Task: estimate the DFT (r2SCAN) result for Ta8Ag in I4/mmm.
Answer: ρ 16.00 g cm⁻³, atomization energy per atom 7.31 eV per atom and total DOS at the Fermi energy 0.777 per eV per atom

Q: What does r2SCAN+rVV10 give for stibioclaudetite (SbAsO3)?
A: The ρ is 5.12 g cm⁻³, the signed distance to the hull of all other phases (positive above) is -15 meV per atom and the atomization energy per atom is 4.27 eV per atom.

Q: What does r2SCAN+rVV10 give for Bi4Se3S3 in Pmc21?
A: The ρ is 7.30 g cm⁻³, the signed distance to the hull of all other phases (positive above) is 11 meV per atom and the atomization energy per atom is 3.19 eV per atom.

Q: What does DFT (r2SCAN) give for Cu3 Te3 Tl1 in R-3?
A: The ρ is 6.97 g cm⁻³, the signed distance to the hull of all other phases (positive above) is 31 meV per atom, the atomization energy per atom is 3.08 eV per atom and the total DOS at the Fermi energy is 0.67 per eV per atom.